First-principles data

Formula, Symmetry, Functional, Result
FeCl2F, Cc, r²SCAN+U+rVV10, density 3.31 g/cm³; energy above competing phases 128 meV/atom
MgZrS2, P63/mmc, DFT-r2SCAN, formation energy -1.66 eV/atom